Computed values

RhSbTe4 in P2/m | r2SCAN+rVV10 | interband ε2 (0.5 eV) 50 | interband ε2 (0.75 eV) 23 | interband ε2 (1 eV) 26 | interband ε2 (1.25 eV) 39 | interband ε2 (1.5 eV) 33 | interband ε2 (2 eV) 32
TiNb2Ir5 in Pbam | DFT (r2SCAN) | interband ε2 (0.5 eV) 72 | interband ε2 (0.75 eV) 60 | interband ε2 (1 eV) 47 | interband ε2 (1.25 eV) 38 | interband ε2 (1.5 eV) 35 | interband ε2 (2 eV) 32
Sr2AuGa7 in P-4m2 | DFT (r2SCAN) | interband ε2 (0.5 eV) 59 | interband ε2 (0.75 eV) 33 | interband ε2 (1 eV) 20 | interband ε2 (1.25 eV) 19 | interband ε2 (1.5 eV) 17 | interband ε2 (2 eV) 26
Mn3Co4As in I4/mmm | DFT (r2SCAN) | interband ε2 (0.5 eV) 69 | interband ε2 (0.75 eV) 32 | interband ε2 (1 eV) 21 | interband ε2 (1.25 eV) 15 | interband ε2 (1.5 eV) 12 | interband ε2 (2 eV) 12